the Σ59 (7-13)[11-2] symmetric tilt grain boundary in rock-salt TiN was studied in r²SCAN, where its closest N-N approach equals 2.56 angstrom, its d$_{min}$(N-Ti) equals 1.96 angstrom and its closest Ti-Ti approach equals 2.80 angstrom.

Within r²SCAN, the (11-27) twin boundary in WC-type TaN is found to have a d$_{min}$(N-N) of 2.53 angstrom, a shortest N–Ta separation of 2.03 angstrom and a d$_{min}$(Ta-Ta) of 2.71 angstrom.